First-principles data

Calculations on a polar tetragonal (P4mm) PbZr0.5Ti0.5O3(001) slab between the (001) faces of two short-circuited gold electrodes (17 cation planes thick, ending in (Zr,Ti)O2, ordered alloy, fcc Au strained to fit the film, abrupt single-domain model, at the interface that the polarization points away from) with r2SCAN+rVV10 (remark: not checked against measurements) yield an areal density of contacts from the film's Ti to the electrode's Au of 12.6 per nm², a shortest length of contacts from the film's Ti to the electrode's Au of 3.28 Å and a mean length of contacts from the film's Ti to the electrode's Au of 3.28 Å. With PBEsol, we obtain for a cluster of 6 Mg atoms on a 1L h-BN sheet (lowest-energy isomer identified, without surface reaction) (remark: the same calculation in r2SCAN+rVV10 missed its lab check; a larger cell may hold a lower, longer shape) a binding energy per atom against isolated adatoms (positive if bound) of 0.47 eV, an energy to detach one atom as an isolated adatom of 0.59 eV, an energy per atom relative to the bulk metal of 1.18 eV, a binding energy per atom against free atoms (positive if bound) of 0.53 eV, an energy to split into adsorbed clusters of 4 and 2 atoms of 0.90 eV and an energy to split into adsorbed clusters of 3 and 3 atoms of 1.41 eV. Calculations on the vacancy-phosphorus pair (V_Ga–P_N) in wurtzite GaN in P63mc, No. 186 (net magnetization 1 μB (q = 0), 0 μB (q = -1)) with DD-r2SCAN (remark: the same atoms are lower as another defect; it has rearranged away from the named sites; a lower electronic state was found; the carrier changes its orbital on the way; a real capture probably passes through an excited state; one vibration describes it poorly; from an extrapolated curve; such barriers missed their lab check, and real ones can be far lower) yield a classical capture barrier from the configuration-coordinate curves (electron capture at charge 0) of 1.86 eV. With r2SCAN, we obtain for osmium diffusion via vacancies in CoSi2 in Fm-3m, No. 225 (substituting for Co, as a complex with a vacant Co site) (remark: this method missed its lab check; an upper bound) an activation energy of diffusion at a fixed vacancy concentration of 2.09 eV. Calculations on the reaction Si2H6* → 2 SiH3* on Ni-terminated δ-Ni2Si(100) (axes b < a < c) precovered with 2.9 PF3 per nm² (1.05 nm² cell) with harmonic transition-state theory on optB88-vdW//rev-vdW-DF2 (remark: the same calculation in rev-vdW-DF2 missed its lab check on clean surfaces' barriers; the layer rearranges into a higher form than its reference, and a lower one may exist; it may split as it lands; the barrier may be too high, as the path starts above the reactants' lowest state; the saddle has no imaginary mode on a rigid slab; the barrier may be too low, as DFT didn't follow the whole path; an earlier saddle may be higher) yield a log10 of the forward rate constant in s⁻¹ (200 °C) of 3.2, a log10 of the forward rate constant in s⁻¹ (300 °C) of 4.9 and a log10 of the forward rate constant in s⁻¹ (400 °C) of 6.1. Calculations on the reaction Ni(acac)2* → Ni(acac)* + acac* on Ni/Si-terminated NiSi(111) precovered with 3.9 I per nm² (1.54 nm² cell, acac: acetylacetonate) with RPBE//rev-vdW-DF2 (remark: no saddle, and the path may rise further; DFT didn't follow the whole path) yield an energy of the proposed path's top relative to the gas-phase reactant of 1.82 eV. Calculations on the vacancy-yttrium pair (V_N–Y_Al) in wurtzite AlN (charge -1, spin 1, about Cs symmetry, nucleus: N with 4 Al at 1.87 to 1.94 Å, 3.56 Å from the atom with the most spin, mean of 2 alike) with r2SCAN on HSE06 geometries (remark: the ground state is unsure; in a test radical the isotropic part was over 25% off the all-electron value) yield an isotropic ¹⁴N hyperfine coupling a of 14.8 MHz and an axial ¹⁴N hyperfine coupling b (A∥ = a + 2b) of 1.35 MHz. With r2SCAN+rVV10 on rev-vdW-DF2 geometries, we obtain for an ordered monolayer of the thiol C11H22S (R-SH → RS* + H*, R = undec-10-enyl, H* on a surface anion) on bare rutile TiO2(110) (3.49 molecules per nm², 2 per cell) (remark: not checked against measurements; sensitive to the slab's thickness; protons moved, so the layer isn't quite the equation's product) a reaction energy per molecule (from the uncoated surface and the gas, negative if favourable) of -1.78 eV. With PBEsol, we obtain for the band of the torsion of OH bonded to Si (2 modes per cell) at the reacting site before the step O-H* + SiMe3(NMe2) → O-SiMe3* + HNMe2 on OH–Si(111) with one OH on every atop site (1.2 nm² surface cell) (remark: not checked against measurements; an idealized termination; less sure, as it couples to atoms that were held; rough, from few k-points) an infrared intensity (per cell, summed over both in-plane directions) of 2.1 km/mol. Calculations on the reaction BH3* → BH2* + H* on Rh(211) precovered with 1.7 acac per nm² (1.78 nm² cell, acac: acetylacetonate) with harmonic transition-state theory on r2SCAN+rVV10//rev-vdW-DF2 (remark: the same calculation in rev-vdW-DF2 missed its lab check on clean surfaces' barriers; any barrier to entering the layer is left out; the slab's lower magnetic state isn't used) yield a log10 of the reaction probability per collision from the gas (300 °C, if the layer doesn't block it) of 0.0. Calculations on an O atom (bonded to 1 In, 2 Ga and 1 Zn; 2.41 Å from the defect) at an O vacancy holding one H (charge +1; as H on metal; the missing O was bonded to 1 In, 1 Ga and 1 Zn; nearest metals Ga at 2.1 Å, Zn at 2.1 Å, In at 2.7 Å, Ga at 2.7 Å and Zn at 3.1 Å) in amorphous phase of In-Ga-Zn-O with 1:4:1 cation stoichiometry with r2SCAN (remark: such values missed their lab check; a learned potential made the glass) yield a quadrupole coupling C_Q of ¹⁷O of -1.49 MHz and a field-gradient asymmetry η of 0.68. With r2SCAN+rVV10, we obtain for one Ne atom in vitreous Ga2O3 (remark: not checked against measurements; a learned potential made the glass; in some cells the barrier is only a lower bound for its path, or one of the path's saddles is unconfirmed, so the barrier may be too low, or a lower path may be missing) a barrier to permeation (highest point of the easiest path through the glass, relative to the free gas, median over 5 cells) of 2.30 eV, a barrier to permeation with zero-point energy (highest point of the easiest path through the glass, relative to the free gas, median over 5 cells) of 2.34 eV, a barrier to diffusion (highest point of the easiest path through the glass, relative to the lowest site, median over 5 cells) of 2.29 eV and a barrier to diffusion with zero-point energy (highest point of the easiest path through the glass, relative to the lowest site, median over 5 cells) of 2.30 eV.